{"compound": "orthorhombic LaSb3O9", "space_group": "Cmcm", "system": "(0 0 1) surface plane, top layer a half-occupied layer of LaO, then O, from the bulk band edges", "method": "DFT-r2SCAN", "ionization energy [eV]": 5.41}
{"compound": "triclinic C14H8N2O6U", "space_group": "P-1", "system": "(1 0 1) surface plane, top layer a half-occupied layer of O2H2, then 2 H, from the bulk band edges", "method": "r²SCAN+rVV10", "ionization energy [eV]": 5.63}
{"compound": "rhombohedral ordered BaTe0.5Se0.5", "space_group": "R-3m", "system": "(10-14) surface plane, top layer Ba2TeSe, then Ba2TeSe, from the bulk band edges", "method": "DFT-HSE06", "ionization energy [eV]": 4.70}
{"compound": "Hf2Pt2InSb", "space_group": "I-42d", "system": "(001) surface, ending in half a plane of Pt over Hf2InSb, from the bulk band edges", "method": "DFT-r2SCAN", "ionization energy [eV]": 4.67}